Crystal & System & Method & Remark & Result \\
\hline
germanium-doped BP (F-43m) with a dopant concentration of 6.7×10²⁰ atoms/cm³ (1.56% of the phosphorus replaced) & periodic array of neutral dopants, at the undoped r2SCAN lattice, no spin-orbit coupling & LAK on r²SCAN geometries & not checked against measurements & energy shift of the top of the valence band on doping, with the cores of the host atoms lined up 0.144 eV; Bloch spectral weight of the VB edge 89 %; Ge character of the VBM 5.0 %; doping-induced conduction band edge shift (aligned at the host cores) 0.039 eV; spectral weight retained by the conduction band edge 99 %; Ge character of the CBM 0.4 % \\
[Fe(C$_6$H$_5$O$_7$)(OH)(H$_2$O)$_2$]2− in water & octahedral, quintet, ligand bound by 1 alcohol OH and 2 carboxyl O, protonated at coordinated alcohol O; ligand, in any protonation state: citrate & B3LYP-D4/C-PCM with no outer waters & - & highest harmonic vibrational frequency 3838 cm⁻¹ \\